r²SCAN run on Ca2PN3 in Cmce, orthorhombic finished: mean Bader basin volume (Ca) = 11.9 Å³, mean Bader basin volume (P) = 3.6 Å³, mean Bader basin volume (N) = 15.9 Å³
r²SCAN+rVV10 run on Sm(HSeO3)(SeO3)·2H2O in P212121, orthorhombic finished: electron mass (along a) = 2.2 m_e, electron mass (along b) = 2.8 m_e